amorphous InGaZnO4 of low density (5.24 g/cm³), metal with the most spin at an O vacancy (charge +1) | LAK on r²SCAN geometries (remark: not checked against measurements; a learned potential made the glass; the isotropic part lacks core polarization; such forms are almost never the stable ones; some sites may ionize in a larger cell) | isotropic ¹¹⁵In hyperfine coupling (mean over 12 sites where that is In): 3484 MHz | ¹¹⁵In isotropic hyperfine constant A_iso (lowest of the 12 sites at which that atom is In): 1770 MHz | isotropic hyperfine coupling constant (hfcc) of indium-115, maximum for the 12 sites in which that atom is indium: 5711 MHz | scatter (1σ) of the isotropic ¹¹⁵In hyperfine coupling (over 12 sites where that is In): 1212 MHz